## tellurium in P3<sub>1</sub>21, under an applied pressure of 1 GPa
r²SCAN results
K<sub>0</sub>: 25 GPa
experiment: Te (P3121) at ambient pressure: bulk modulus 23 GPa (298 K, isothermal)

## Al2 As2 Bi3 In3 in Imm2
LDA results
K<sub>0</sub>: 49 GPa

## Br2 I1 Tl3 in Immm
SevenNet-l3i5 (machine-learned potential) results
K<sub>0</sub>: 19 GPa

## H2 Se1 Te3 Y2 in Pm
rVV10 results
K<sub>0</sub>: 23 GPa